Within PBE0-D3(BJ), gaseous MnCp(CO)2(PMe3) is found to have a r_min(Mn–C), centre to ligand of 1.755 Å, an upper end of the range of central Mn to ligand C distances of 2.134 Å, a Mn-L bond length (L bound through P) of 2.187 Å, an IAO charge on the central Mn of 0.46 e and a net Bader charge on the Mn center of 0.82 e.